{"formula": "Li3(N3)Br2", "sg": "C2, monoclinic", "xc": "r2SCAN", "volume [Å³ per atom]": 18.5}
{"formula": "calcium hafnate (CaHfO3)", "sg": "R3c, rhombohedral", "xc": "r2SCAN", "volume [Å³ per atom]": 13.0}
{"formula": "Tc4Rh3B2C2", "sg": "Fmmm, orthorhombic", "xc": "r2SCAN", "volume [Å³ per atom]": 11.3}
{"formula": "BaSrSb2O6", "sg": "R3, rhombohedral", "xc": "r2SCAN", "volume [Å³ per atom]": 14.8}
{"formula": "BaCu3Te3", "sg": "P63/m", "xc": "r2SCAN", "volume [Å³ per atom]": 24.2}
{"formula": "Rb2PoO3", "sg": "P21/c, monoclinic", "xc": "r2SCAN", "volume [Å³ per atom]": 22.0}
{"formula": "Sn2SeBr2", "sg": "P-3m1", "xc": "r2SCAN+rVV10", "volume [Å³ per atom]": 31.0}
{"formula": "LiLaO(OH)2", "sg": "P21, monoclinic", "xc": "HSE06", "volume [Å³ per atom]": 11.5}